DFT results

formula  symmetry  system  theory  DOS near EF (about ±0.2 eV) [states/eV per atom]
Ti2PS2  R-3m  sheet, 1 layer  HSE06+D3(BJ)  0.379
TaIr  -  (101) film, about 11 Å thick ({210} on the underlying cubic axes), with Co for the outermost Ir  DFT-r2SCAN  0.825